Simulation summary

r²SCAN+rVV10 run on Ba1 Cu1 S3 Y1 in Cmcm, #63, temperature: 300 finished: lattice thermal conductivity along the most conductive direction at 300 K (BTE, r2SCAN) = 4.25 W/mK, minimum over directions of the lattice thermal conductivity (LTC) at 300 K using r²SCAN with a dispersion correction = 2.28 W/mK, κ_L,max/κ_L,min (r2SCAN+vdW, 300 K) = 1.9, lattice contribution to the thermal conductivity at 300 K (directional average, single isotope per element, r2SCAN + BTE) = 3.09 W/mK, r2SCAN+vdW average phonon linewidth-to-frequency ratio at 300 K = 1.9 %, fractional four-phonon contribution to the inverse lifetime of heat-carrying phonons at 300 K from Boltzmann transport theory at the r2SCAN level = 13 %
DFT-r2SCAN run on Ge2 P2 Sr1 in P4_2mc, #105, temperature: 300 finished: lattice thermal conductivity along the most conductive direction at 300 K (BTE, r2SCAN) = 1.55 W/mK, lattice contribution to the thermal conductivity at 300 K (directional average, single isotope per element, r2SCAN + BTE) = 1.54 W/mK, fractional four-phonon contribution to the inverse lifetime of heat-carrying phonons at 300 K from Boltzmann transport theory at the r2SCAN level = 13 %, thermal-conductivity-weighted median phonon mean free path at 300 K from r2SCAN BTE calculations = 33.9 nm
DFT-r2SCAN run on Ce2N2Te in I4/mmm, temperature: 300 finished: lattice thermal conductivity along the most conductive direction at 300 K (BTE, r2SCAN) = 10.92 W/mK, lattice thermal conductivity along the least conductive direction at 300 K (r2SCAN) = 3.04 W/mK, lattice thermal conductivity anisotropy κ_max/κ_min at 300 K (r2SCAN) = 3.6, lattice contribution to the thermal conductivity at 300 K (directional average, single isotope per element, r2SCAN + BTE) = 8.43 W/mK, mode-averaged phonon linewidth normalized by frequency at 300 K with the r2SCAN meta-GGA = 1.5 %, relative coherence contribution to the lattice thermal conductivity at 300 K (BTE, r2SCAN) = 1 %
DFT-r2SCAN run on chernovite (YAsO4), temperature: 300 finished: lattice thermal conductivity along the most conductive direction at 300 K (BTE, r2SCAN) = 17.88 W/mK, lattice contribution to the thermal conductivity at 300 K (directional average, single isotope per element, r2SCAN + BTE) = 13.38 W/mK, fractional four-phonon contribution to the inverse lifetime of heat-carrying phonons at 300 K from Boltzmann transport theory at the r2SCAN level = 6 %, thermal-conductivity-weighted median phonon mean free path at 300 K from r2SCAN BTE calculations = 35.5 nm
r²SCAN+rVV10 run on B2 Ra1 S4 in C2/c, #15, temperature: 300 finished: lattice thermal conductivity along the most conductive direction at 300 K (BTE, r2SCAN) = 13.34 W/mK, minimum over directions of the lattice thermal conductivity (LTC) at 300 K using r²SCAN with a dispersion correction = 1.92 W/mK, κ_L,max/κ_L,min (r2SCAN+vdW, 300 K) = 7.0, lattice contribution to the thermal conductivity at 300 K (directional average, single isotope per element, r2SCAN + BTE) = 6.03 W/mK, r2SCAN+vdW average phonon linewidth-to-frequency ratio at 300 K = 1.7 %, relative coherence contribution to the lattice thermal conductivity at 300 K (BTE, r2SCAN) = 2 %
DFT-r2SCAN run on Ca1 Cl6 Li2 Mg1 in C2/c, #15, temperature: 300 finished: lattice thermal conductivity along the most conductive direction at 300 K (BTE, r2SCAN) = 1.54 W/mK, lowest directional κ_L at 300 K (r2SCAN, phonon BTE) = 0.82 W/mK, ratio of largest to smallest principal lattice thermal conductivity at 300 K from the phonon Boltzmann equation at the r²SCAN level = 1.88, lattice contribution to the thermal conductivity at 300 K (directional average, single isotope per element, r2SCAN + BTE) = 1.15 W/mK, r2SCAN Boltzmann-equation mean phonon linewidth relative to frequency at 300 K = 4.9 %, relative coherence contribution to the lattice thermal conductivity at 300 K (BTE, r2SCAN) = 27 %
DFT-r2SCAN run on w-BAs, temperature: 300 finished: lattice thermal conductivity along the most conductive direction at 300 K (BTE, r2SCAN) = 1167.5 W/mK, lattice contribution to the thermal conductivity at 300 K (directional average, single isotope per element, r2SCAN + BTE) = 1238.0 W/mK, fractional four-phonon contribution to the inverse lifetime of heat-carrying phonons at 300 K from Boltzmann transport theory at the r2SCAN level = 25 %, thermal-conductivity-weighted median phonon mean free path at 300 K from r2SCAN BTE calculations = 1047.7 nm, r2SCAN phonon thermal conductivity in the a direction at 300 K from Boltzmann transport theory = 1167.5 W/mK, b-axis κ_l at T = 300 K obtained by solving the BTE with the r²SCAN functional = 1167.5 W/mK [measured: BAs (zincblende, F-43m): thermal conductivity = 1180 W/(m K) (single crystal, 298 K, isotopically pure 11B, highest of many spots, time-domain thermoreflectance)]
DFT-r2SCAN run on Li3Y2Co9O18 in C2/m finished: lattice thermal conductivity along the most conductive direction at 300 K (BTE, r2SCAN) = 33.38 W/mK, thermal-conductivity-weighted median phonon mean free path at 300 K from r2SCAN BTE calculations = 36.7 nm, lattice contribution to the thermal conductivity at 300 K (directional average, single isotope per element, r2SCAN + BTE) = 23.66 W/mK, fractional four-phonon contribution to the inverse lifetime of heat-carrying phonons at 300 K from Boltzmann transport theory at the r2SCAN level = 8 %